Calculated properties

With the RPA on a second structure type (on r2SCAN's orbitals), we obtain for half-Heusler ScPtBi a RPA total energy of the ZrBeSi-type polymorph relative to this structure of 310 meV atom⁻¹.
Calculations on SrMg2Sb2 (space group P-3m1) with diffusion Monte Carlo on cohesion (with LDA's fixed nodes) yield an E_coh (DMC) of 2.96 eV per atom.